Simulation summary

## tetragonal MgHgS2 [P-4m2, No. 115]
TPSS results
volume: 24.9 Å³ per atom

## rhombohedral Ti2CN [R-3m, No. 166]
rev-vdW-DF2 results
volume: 9.8 Å³ per atom

## trigonal ScInN2 [P3m1, No. 156], (0001)-plane biaxial strain: +2.4%
DFT-LDA results
volume: 14.2 Å³ per atom

## trigonal Ge2Si [P-3m1, No. 164]
GFN1-xTB (tight binding) results
volume: 23.4 Å³ per atom